First-principles data

Formula & Symmetry & Case & Method & Electronic DOS in a window of about ±0.2 eV centered on the Fermi energy [states/eV per atom] \\
\hline
Hf2NP & R-3m & (11-20) surface, 5.1 Å film & DFT-PBE & 0.362 \\